First-principles data

r2SCAN meta-GGA predicts that SrIr$_{2}$GaGe (space group P4/nmm) has a DOS at E$_{F}$ of 0.35 per eV per atom.
r2SCAN meta-GGA predicts that Sc$_{3}$Ni$_{4}$As$_{4}$ (space group Pm) has a DOS at E$_{F}$ of 0.63 per eV per atom.
r2SCAN meta-GGA gives Sc$_{4}$MgZn$_{3}$ (space group R-3m) a DOS at E$_{F}$ of 0.74 per eV per atom.
r2SCAN+rVV10 gives Ni(O2)2(SO4)2 (space group P-1) a DOS at E$_{F}$ of 0.48 per eV per atom.